DFT-PBEsol gives CsMoF3 (Pm-3m) a density of 6.048 g cm⁻³, an average nearest-neighbour interatomic distance of 2.318 Å, a lattice parameter a of 4.282 Å and an average distance from the Mo site to its 6 nearest neighbors of 2.141 Å.
DFT-r2SCAN gives Ti3CN2 (Fmmm) a density of 5.225 g cm⁻³ and an average nearest-neighbour interatomic distance of 2.120 Å.